{"formula": "CuHfIr", "sg": "Cmcm", "case": "-2.25% (010) biaxial strain, out-of-plane dimension fixed", "xc": "HSE06 hybrid DFT", "computed energy band gap [eV]": 0.00}
{"formula": "Cs2PbBrI3", "sg": "Immm", "case": "+1.6% biaxial strain in the (001) plane", "xc": "r2SCAN meta-GGA", "atomic volume [Å³ per atom]": 53.0}